Calculated properties

We ran PBEsol on cubic Al3Cu (space group Pm-3m) and found that its formation energy from the elements is 0.0 eV/atom.
We ran HSE06@PBE on WMo3S8 (space group P-6m2) and found that its computed minimum direct energy gap is 2.227 eV.